{"formula": "delafossite YCuO2", "sg": "R-3m", "case": "at 300 K", "xc": "r2SCAN meta-GGA", "cubic forces at classical thermal displacements percent of harmonic": 19, "four phonon percent of heat carrying phonons scattering": 14, "tunnelling percent of conductivity": 0.00}
{"formula": "Li2O2", "sg": "Pnma", "case": "evaluated at temperature T = 300 K", "xc": "r2SCAN meta-GGA", "cubic forces at classical thermal displacements percent of harmonic": 27, "four phonon percent of heat carrying phonons scattering": 14, "tunnelling percent of conductivity": 15}
{"formula": "CaSrBa2Se4", "sg": "P2/m", "case": "evaluated at temperature T = 300 K", "xc": "r2SCAN+rVV10", "cubic forces at classical thermal displacements percent of harmonic": 18, "four phonon percent of heat carrying phonons scattering": 10, "tunnelling percent of conductivity": 3}
{"formula": "Al2CuAgSe4", "sg": "I-42m", "case": "evaluated at temperature T = 300 K", "xc": "r2SCAN meta-GGA", "cubic forces at classical thermal displacements percent of harmonic": 22, "four phonon percent of heat carrying phonons scattering": 22, "tunnelling percent of conductivity": 5}